First-principles data

When an O atom (bonded to 3 Ga; 2.21 Å from the defect) at an O vacancy holding one H (charge -1; as H on metal; the missing O was bonded to 1 In, 1 Ga and 2 Zn; nearest metals Ga at 1.2 Å, Ga at 1.7 Å, Ga at 2.8 Å, Zn at 3.0 Å and In at 3.3 Å) in amorphous InGaZnO4 generated with a cooling rate of 3 K/ps is calculated with r²SCAN (remark: not checked against measurements; a learned potential made the glass; it may ionize in a larger cell; metals trap two of the electrons, and in HSE06 such forms are almost never as stable as charge +1; without the cell's charged background, about 0.2 eV higher per unit of positive charge; with the core hole its sign may differ), the O 1s BE shift (initial state only) vs. mean O BE of the defect-free film is 0.11 eV and the initial-state chemical shift of the O 1s XPS binding energy from the same atom's defect-free value is -0.02 eV.